With PBEsol on HSE06 geometries, we obtain for the (Nb_Zr + Ge_Zr) complex in monoclinic zirconia (charge -2, spin 1/2, about C1 symmetry, nucleus: O with 1 Nb at 2.02 Å and 2 Zr at 2.11 to 2.16 Å, 2.02 Å from the atom with the most spin) (remark: the sign means little, as η is near 1) a quadrupole coupling eQVzz/h of ¹⁷O of 1.45 MHz. Calculations on Sr on Hf's site next to interstitial Cu in monoclinic HfO2 in P21/c (charge 0, spin 1/2, about C1 symmetry, nucleus: O with 1 Cu at 1.92 Å and 3 Hf at 2.13 to 2.20 Å, 1.92 Å from the atom with the most spin) with r2SCAN on HSE06 geometries yield a quadrupole coupling eQVzz/h of ¹⁷O of -3.30 MHz and a net spin on the atom (in its Voronoi cell) of 0.107 electrons. Calculations on the (Y_Al + Mg_Al) complex in α-alumina in R3̄c (charge +2, spin 3/2, about C1 symmetry, nucleus: O with 3 Al at 1.90 to 1.95 Å, 1 O at 2.18 Å and 1 Mg at 2.41 Å, 2.79 Å from the atom with the most spin) with r2SCAN on HSE06 geometries yield a quadrupole coupling eQVzz/h of ¹⁷O of -8.48 MHz and a net spin on the atom (in its Voronoi cell) of 0.564 electrons. Calculations on La on Hf's site next to a vacancy of O in HfZrO4 in Pc (polar orthorhombic phase, Hf and Zr in alternate (001) planes, charge 0, spin 1/2, on the O site with 2 Hf and 1 Zr at a mean 2.11 Å, about C1 symmetry, nucleus: O with 1 Hf at 2.10 Å, 2 Zr at 2.13 to 2.26 Å and 1 La at 2.49 Å, 5.95 Å from the atom with the most spin) with PBEsol on HSE06 geometries (remark: the sign means little, as η is near 1) yield a quadrupole coupling eQVzz/h of ¹⁷O of -1.26 MHz.